## Te3SeO8 (P-1)
an optimally tuned hybrid (PBE-based, with a spin-orbit correction) results
calculated excess of the least direct gap over the band gap, by the optimally tuned hybrid: 0.03 eV

## Y2Zr2O7 (Fd-3m)
an optimally tuned hybrid (PBE-based, with a spin-orbit correction) results
calculated excess of the least direct gap over the band gap, by the optimally tuned hybrid: 0.02 eV

## ordered Ge0.5Si0.5C (Pmc21)
an optimally tuned hybrid (PBE-based, with a spin-orbit correction) results
calculated excess of the least direct gap over the band gap, by the optimally tuned hybrid: 0.46 eV

## Cu2AuTaTe4 (P-42m)
an optimally tuned hybrid (PBE-based, with a spin-orbit correction) results
calculated excess of the least direct gap over the band gap, by the optimally tuned hybrid: 0.69 eV

## Ag2ZnSiO4 (Pc)
an optimally tuned hybrid (PBE-based, with a spin-orbit correction) results
calculated excess of the least direct gap over the band gap, by the optimally tuned hybrid: 0.10 eV

## Tl2Hg4AlBr3Cl6 (P1)
an optimally tuned hybrid (PBE-based, with a spin-orbit correction) results
calculated excess of the least direct gap over the band gap, by the optimally tuned hybrid: 0.10 eV

## CaIn2Se4 (Cccm)
an optimally tuned hybrid (PBE-based, with a spin-orbit correction) results
calculated excess of the least direct gap over the band gap, by the optimally tuned hybrid: 0.13 eV

## orpiment (arsenious sulfide) (P21/c)
an optimally tuned hybrid (PBE-based, with a spin-orbit correction) results
calculated excess of the least direct gap over the band gap, by the optimally tuned hybrid: 0.25 eV

## francium hydride (FrH) (Fm-3m)
an optimally tuned hybrid (PBE-based, with a spin-orbit correction) results
calculated excess of the least direct gap over the band gap, by the optimally tuned hybrid: 0.00 eV

## Cs5Ta2Nb3O10F10 (Cm)
an optimally tuned hybrid (PBE-based, with a spin-orbit correction) results
calculated excess of the least direct gap over the band gap, by the optimally tuned hybrid: 0.03 eV

## Ca7Si16O39 (R-3)
an optimally tuned hybrid (PBE-based) results
calculated excess of the least direct gap over the band gap, by the optimally tuned hybrid: 0.00 eV
tuned share of exact exchange at short range: 34.6 %
spread of the Wannier function that it's tuned on: 0.95 Å²

## Cs4HgCdSn2 (P42/m)
an optimally tuned hybrid (PBE-based, with a spin-orbit correction) results
calculated excess of the least direct gap over the band gap, by the optimally tuned hybrid: 0.00 eV